DFT results

- amorphous Ga-Zn mixed oxide with a molar Ga-to-Zn ratio of 1:2, Zn atom (bonded to 4 O; 3.65 Å from the defect) at interstitial H (charge -1; as H on metal; nearest metals Zn at 1.7 Å, Zn at 1.8 Å, Zn at 1.9 Å, Zn at 2.6 Å and Zn at 3.3 Å): r2SCAN (remark: such values missed their lab check; a learned potential made the glass; usually not the lowest form at this charge) ⁶⁷Zn quadrupole coupling C_Q (eQV_zz/h) 23.6 MHz, η (EFG) 0.38